Computed values

Cl solute at the Σ11 (332)/[1-10] symmetrical tilt grain boundary of bcc Mo (substitutional at the most open Mo site, one solute per 0.93 nm²) was studied in r2SCAN meta-GGA (remark: this method missed its lab check), where its segregation energy ΔE_seg from a bulk Mo substitutional site (negative if bound) equals -1.45 eV.